First-principles data

| compound | space group | method | remark | maximum zone-center phonon frequency (no LO-TO splitting) [1/cm] |
|---|---|---|---|---|
| Rb2MnO4 | Pnma | r2SCAN+U | without LO-TO splitting | 942 |
| MgInRhO4 | P4_122 | r²SCAN | without LO-TO splitting | 665 |
| stannite CZGeS | I-42m | r²SCAN | without LO-TO splitting | 373 |
| perovskite CrPuO3 | - | r2SCAN+U | without LO-TO splitting | 723 |
| LaBiRu2O7 | Imma | PBEsol+U | has imaginary modes; without LO-TO splitting | 670 |
| orthorhombic lithium titanium oxyphosphate | - | r²SCAN | without LO-TO splitting | 1142 |
| AlCrF5 | Immm | r2SCAN+U | has imaginary modes; without LO-TO splitting | 651 |
| Mg14NiMnO16 | P4/mmm | r2SCAN+U | without LO-TO splitting | 630 |
| LaAlTe2 | Pm | r2SCAN+rVV10 | without LO-TO splitting | 284 |
| BaHfSe2S | P4/mmm | r2SCAN+rVV10 | has imaginary modes; without LO-TO splitting | 327 |
| L12 TiAl3 | Pm-3m | r²SCAN | without LO-TO splitting | 360 |
| rubidium tetrafluoroaurate(III) | I4/mcm | r²SCAN | without LO-TO splitting | 587 |